Simulation summary

r2SCAN meta-GGA predicts that Nb<sub>6</sub>InSb in Pm-3, no. 200 has an interband ε2 (0.5 eV) of 100, an interband ε2 (0.75 eV) of 56, an interband ε2 (1 eV) of 38, an interband ε2 (1.25 eV) of 37, an interband ε2 (1.5 eV) of 34 and an interband ε2 (2 eV) of 25.